Simulation summary

GaPS2Se2 (P1) by r2SCAN → polycrystalline transverse sound velocity 2.177 km/s, Debye temperature derived from elastic moduli 245.9 K
ScTi5 (P-62m) by HSE06 → DOS within ~0.2 eV of EF 0.565 states/eV per atom
ZnInGe (P4/nmm) by PBEsol (remark: without LO-TO splitting) → highest optical phonon frequency at Γ 163 cm^-1
HfNbIn (I4mm) by HSE06 → cell volume per atom 20.4 Å³/atom
ordered SrSe0.25Te0.75 (Cmmm) by DD-PBE0 → theoretical bandgap energy 2.84 eV
Ba2CaSe3 (P-3m1) by LDA → directional harmonic mean hole mass ⟨1/mh*⟩⁻¹ 0.413 m0, GH 26.69 GPa, polycrystalline Young's modulus (Hill) 67.40 GPa, elastic constant C11 78.55 GPa, elastic constant C12 26.51 GPa
FrKBr2 (R-3m), with the lattice vectors of FrKI2 by TPSS → theoretical Eg (direct) 4.097 eV
Pd6Ge2Si (P-62m) by MACE-MPA-0 (machine-learned potential) → cell volume per atom 15.1 Å³/atom
CaZrF6 (Cmme) by optB86b-vdW → theoretical bandgap energy 6.45 eV
OsTlCl6 (R-3m) by HSE12 → magnetization M 0.00 μB/atom
Mg2YAu2 (I4/mmm) by r2SCAN → DOS within ~0.2 eV of EF 0.499 states/eV per atom
ordered In0.8Al0.2P0.2As0.8 (R3m) by LDA → ΔEf -0.24 eV atom⁻¹